- Cr2VSe4 [C2/m]: r²SCAN with spin–orbit coupling magnetic anisotropy energy density 0.20 MJ/m³, E_MCA 0.057 meV per magnetic atom
- PtRb2CsO4 [Immm, #71]: r²SCAN with spin–orbit coupling magnetic anisotropy energy density 15.9 MJ/m³, E_MCA 17 meV per magnetic atom